Simulation summary

Calculations on a Hf atom (in C7H12HfNO; bonded to N, O and 5 C, and to 2 O of the surface) of the adsorbed product of the step O-Hf(C5H5)(NMe2)2* + H2O → O-Hf(C5H5)(NMe2)(OH)* + HNMe2 (earlier: HfCp(NMe2)3 binds at O-H and loses NMe2 as HNMe2) on a-HfO₂ (6.7 OH/nm²) (adsorbed at a surface density of 0.84 × 10¹⁴ per cm²) with HSE06 ΔSCF on r2SCAN+rVV10 geometries (remark: its lab check passed, but had no case like this; one small patch, and a learned potential made the glass; its calibration, in a metal, may not carry over; the product may have lower forms; less sure for a transition metal in a compound) yield an EB(Hf 4f7/2) (adsorbate-free surface E_vac = 0, calibrated to one experimental line) of 20.36 eV.